Simulation summary

- calcium magnesium selenide (CaMgSe2) (Amm2, orthorhombic): PBEsol+D3(BJ) (remark: doubtful: it includes the strain energy of another functional's geometry) E_mix (ref. MgSe and CaSe, both P63mc) 20.16 meV per atom